DFT results

amorphous GaZnO_x (Ga/Zn = 1/1), Zn atom (bonded to 4 O; to 3 O without the defect; 3.58 Å from the defect) at an O vacancy holding one H (charge -1; as H on metal; the missing O was bonded to 2 Ga and 1 Zn; nearest metals Ga at 1.2 Å, Ga at 1.7 Å, Zn at 2.7 Å, Ga at 3.5 Å and Zn at 3.6 Å) | DFT (r2SCAN) (remark: such values missed their lab check; a learned potential made the glass; metals trap two of the electrons) | QCC C_Q for Zn-67 -26.7 MHz | electric field gradient asymmetry parameter 0.81